First-principles data

1. amorphous indium gallium zinc oxide with an atomic ratio of In:Ga:Zn = 3:1:1, O atom (neighbours In at 2.12 Å (which has 6 O), In at 2.14 Å (6 O), In at 2.18 Å (5 O), In at 2.28 Å (4 O); 3.66 Å from the defect) at an O vacancy (charge 0; the missing O was bonded to 3 In; nearest metals In at 1.7 Å, In at 2.0 Å, In at 2.6 Å, Zn at 3.3 Å and In at 3.6 Å): LAK ΔSCF on r2SCAN geometries (remark: not checked against measurements; a learned potential made the glass) core-level O 1s binding-energy shift (relative to its element's mean in the defect-free film) -0.45 eV
2. monoclinic HfO2(001) on amorphous SiO2, O atom (bonded to 2 Hf at 2.04 to 2.05 Å and 1 La at 2.29 Å; bonded to the added La; 2.0 Å into the monoclinic HfO2 from the interface) at an O vacancy with 2 La in place of 2 Hf beside it (charge -1; spin moment 1 μB; 0.9 Å into the monoclinic HfO2 from the interface) in a stack: r2SCAN ΔSCF on HSE06 geometries (remark: atoms' shifts narrowly missed their lab check; one small model of the interface; the mean of any spin-split line; includes a wider rearrangement of the stack) core-level O 1s binding-energy shift (relative to the mean line inside the monoclinic HfO2 without the defect) -0.82 eV
3. cubic yttria, O–O defect pair (Oᵢ–Oᵢ), charge -2, atom: O with 1 O at 1.49 Å and 3 Y at 2.21 to 2.40 Å, part of the defect: HSE06 ΔSCF on r2SCAN geometries (remark: such values missed their lab check) core-level O 1s binding-energy shift (relative to the perfect crystal) 2.28 eV
4. amorphous indium-zinc oxide (1:3 In:Zn), O atom (neighbours Zn at 1.89 Å (which has 4 O), Zn at 1.98 Å (5 O), In at 2.13 Å (6 O), In at 2.22 Å (4 O); 3.19 Å from the defect) at an O vacancy (charge 0; the missing O was bonded to 2 In and 2 Zn; nearest metals Zn at 1.5 Å, In at 1.9 Å, In at 2.4 Å, Zn at 2.6 Å and Zn at 3.0 Å): HSE06 ΔSCF on r2SCAN geometries (remark: not checked against measurements; a learned potential made the glass; it may ionize in a larger cell; includes a lasting rearrangement of the glass) core-level O 1s binding-energy shift (relative to its element's mean in the defect-free film) -0.38 eV